Calculated properties

tetragonal CsNi₂Si₂ (space group I4/mmm, No. 139)
functional: DFT-PBE
formation energy: -0.15 eV/atom